{"compound": "niobium disilicide (NbSi2)", "system": "(0001)-oriented slab, approximately 9 Å thick, with Ta on the outermost Nb sites", "method": "DFT-PBEsol", "computed energy gap [eV]": 0.00}
{"compound": "ruthenium(IV) sulfide (RuS2)", "space_group": "Pnnm", "system": "(001) surface, thickness t = 19.8 Å", "experimental value": "bulk RuS2 (Pa-3): band gap 1.3 eV", "method": "DFT-r2SCAN", "computed energy gap [eV]": 0.30}